A neutral Ta vacancy in a sheet of TaPdNiTe3 (36-atom cell) was studied in HSE, where its work function Φ equals 4.82 eV. The (100) surface of beta-MoGe2 (space group I4/mmm) (9.9 Å film) was studied in HSE, where its work function Φ equals 4.72 eV. The (100) surface plane of tantalum gallium carbide Ta4Ga2C (space group Pbam) (film thickness 3.6 Å) was studied in GGA-PBEsol, where its work function Φ equals 4.16 eV. The (001) surface of Ti3Ni2Si4 (space group C2/m) (6.8 Å film) was studied in r2SCAN+rVV10, where its work function Φ equals 4.13 eV. Within BLYP, an intermetallic Ag3Sn(100) slab (space group I4/mmm) (film thickness 8.4 Å) is found to have a work function Φ of 4.04 eV. A (001) film of Ni3Bi2Te2 (about 12 Å thick (on the ordered crystal's own axes), with Sb for the outermost Bi) was studied in v2-sregTM, where its work function Φ equals 4.65 eV. Within HISS, an intermetallic La3Cu(100) slab (space group Imm2) (film thickness 9.0 Å) is found to have a work function Φ of 2.88 eV. an intermetallic Ba2Ag(10-10) slab (space group P-3m1) (film thickness 12.3 Å) was studied in r²SCAN, where its work function Φ equals 2.26 eV. Within HSE, the (100) surface of EuZn2Sn2 (space group P4/nmm) (9.1 Å film) (remark: doubtful) is found to have a work function Φ of 3.96 eV. The (100) surface plane of gold gallium tin antimonide Au4GaSnSb2 (space group I4/mmm) (film thickness 8.4 Å) was studied in LDA, where its work function Φ equals 4.75 eV. The (110) surface of Ge3Se4 (space group C2/m) (14.3 Å film) was studied in PBEsol+D3, where its work function Φ equals 4.99 eV. A neutral Hf monovacancy (VHf) in a sheet of HfPtSe2Te2 (36-atom simulation cell) was studied in HSE, where its work function Φ equals 5.41 eV. Within r2SCAN+SOC, an intermetallic Nb5Ru6Pt(001) slab (space group Immm) (film thickness 6.3 Å) is found to have a work function Φ of 4.71 eV. a Ti6CO2(001) slab (space group Pnnm) (film thickness 8.9 Å) was studied in HSE, where its work function Φ equals 2.99 eV. Within r²SCAN, an intermetallic Y5PdIn4(110) slab (space group P4/mmm) (film thickness 7.4 Å) is found to have a work function Φ of 3.61 eV. Within GGA-PBEsol, an intermetallic Ti2Co2Cu(101) slab (space group P4/mbm) (film thickness 10.5 Å) is found to have a work function Φ of 3.81 eV. an intermetallic VMo(001) slab (space group Fd-3m) (film thickness 10.6 Å) was studied in LDA+SOC, where its work function Φ equals 4.03 eV. an intermetallic Hf2Sn(001) slab (space group I4/mmm) (film thickness 4.8 Å) was studied in mBEEF, where its work function Φ equals 3.50 eV. an intermetallic Ir3Zn7(100) slab (space group C2/m) (film thickness 13.3 Å) was studied in BEEF-vdW, where its work function Φ equals 4.97 eV. Within GGA-PBEsol, the (010) surface plane of tungsten silicide W2Si (space group Fddd) (film thickness 4.2 Å) is found to have a work function Φ of 4.27 eV. The (11-20) surface plane of scandium indium selenide Sc2InSe (space group P6_3/mmc) (film thickness 5.4 Å) was studied in BEEF-vdW, where its work function Φ equals 3.61 eV. Within GGA-PBEsol, a bcc Cr(311) slab (film thickness 5.5 Å) is found to have a work function Φ of 4.20 eV. Measurements on Cr (Im-3m) find a work function of 4.5 eV (approximate). A (110) film of TiFe2Rh (about 8 Å thick, with Co for the outermost Fe) was studied in r²SCAN (remark: doubtful), where its work function Φ equals 4.36 eV. an intermetallic AgAl3(100) slab (space group P4/nmm) (film thickness 7.2 Å) was studied in TM, where its work function Φ equals 4.13 eV. Within r²SCAN, a (001)-oriented slab of Nb (thickness ≈ 14 Å, Ti substituted for the outermost Nb) (remark: doubtful) is found to have a work function Φ of 3.94 eV. The (11-20) surface of Mo3RuCo2Si3 (space group P3m1) (7.9 Å film) was studied in r2SCAN+rVV10, where its work function Φ equals 4.49 eV. Within HISS, the (10-10) surface plane of yttrium aluminum telluride Y6AlTe2 (space group P-62m) (film thickness 7.1 Å) is found to have a work function Φ of 2.88 eV. The (110) surface of TiPdZnAl (space group F-43m) (4.4 Å film) was studied in optB86b-vdW, where its work function Φ equals 4.57 eV. Within GGA-PBEsol, an intermetallic BaSr2Zn(110) slab (space group P4mm) (film thickness 11.4 Å) is found to have a work function Φ of 2.62 eV. Within HSE, the (010) surface plane of gold indium antimonide Au3In4Sb2 (space group Immm) (film thickness 7.0 Å) (remark: doubtful: the cell's symmetry or starting geometry may have kept it from a lower structure) is found to have a work function Φ of 4.26 eV. Within r2SCAN+SOC, an intermetallic PdCu3(100) slab (space group I4/mmm) (film thickness 3.7 Å) (remark: doubtful: the k-mesh, or the interpolation on it, may be too coarse) is found to have a work function Φ of 4.89 eV. Within MS-B86bl, a nanosheet of tantalum cobalt telluride TaCoTe5 (space group Cmcm) (1 monolayer) is found to have a work function Φ of 4.80 eV.